With ωB97X-D3(BJ), we obtain for the product complex of the gas-phase protolysis Sc(Me-amd)3 + HI → Sc(Me-amd)2I + HMe-amd (singlet; HMe-amd: N,N'-dimethylacetamidine, Me-amd: N,N'-dimethylacetamidinate) a distance between the H and N atoms that become bonded in the reaction of 1.02 Å and a H-N MBO (bond formed on reaction) of 0.91. With ωB97X-D3(BJ), we obtain for the product complex of the gas-phase protolysis Ta((CH3)3CN)(N(CH3)2)3 + CH3CH(CH3)OH → Ta(CH3CH(CH3)O)((CH3)3CN)(N(CH3)2)2 + HN(CH3)2 (in the singlet electronic state) a distance between the H and N atoms that become bonded in the reaction of 1.02 Å and a H-N MBO (bond formed on reaction) of 0.95. Calculations on the product complex of the gas-phase protolysis SiH3N(CH3)2 + CH3C(O)OH → SiH3OC(CH3)(O) + HN(CH3)2 (singlet) with ωB97X-D3(BJ) yield a distance between the H and N atoms that become bonded in the reaction of 1.02 Å and a H-N MBO (bond formed on reaction) of 0.95. Calculations on the product complex of the gas-phase protolysis Cu(iPr-amd) + CH3CH(CH3)OH → Cu(CH3CH(CH3)O) + HiPr-amd (singlet; HiPr-amd: N,N'-diisopropylacetamidine, iPr-amd: N,N'-diisopropylacetamidinate) with ωB97X-D3(BJ) yield a distance between the H and N atoms that become bonded in the reaction of 1.01 Å and a H-N MBO (bond formed on reaction) of 0.98. With ωB97X-D3(BJ), we obtain for the transition state of the gas-phase silylation Cu(iPr-amd) + SiH2Cl2 → Cu(SiHCl2) + HiPr-amd (singlet path; HiPr-amd: N,N'-diisopropylacetamidine, iPr-amd: N,N'-diisopropylacetamidinate) a distance between the H and N atoms of the bond being made of 1.49 Å and a MBO of the forming H–N bond of 0.18. With ωB97X-D3(BJ), we obtain for the product complex of the gas-phase protolysis Mo((CH3)3CN)2(N(CH3)2)2 + CH3OH → Mo((CH3)3CN)2(N(CH3)2)(CH3O) + HN(CH3)2 (singlet) a distance between the H and N atoms that become bonded in the reaction of 1.01 Å and a H-N MBO (bond formed on reaction) of 0.94. Calculations on the reactant complex of the gas-phase reaction Mo(N(CH3)2)4 + Si(OH)(NH2)3 → Mo(OSi(NH2)3)(N(CH3)2)3 + HN(CH3)2 (singlet; second reactant: a molecular model of a silanol on nitride; surface modeled: silicon nitride) with ωB97X-D3(BJ) (remark: spin-contaminated) yield a distance between the H and N atoms that become bonded in the reaction of 1.84 Å and a H-N MBO (bond formed on reaction) of 0.07. Calculations on interstitial H paired with interstitial N in Nb (space group Im-3m) (108 atoms in the defect-free supercell) with r2SCAN yield a H–N interatomic distance (most energetically favourable geometry identified) of 4.08 Å.